Sc4YN5 (space group R-3m) by MACE-MPA-0 (machine-learned potential) => atomic volume 12.2 Å³/atom
B2 NiTi (space group Pm-3m), at 16 GPa by HSE06 hybrid DFT => density of states within about 0.2 eV of the Fermi energy 0.703 states/eV per atom, average vF 5.948 10⁵ m/s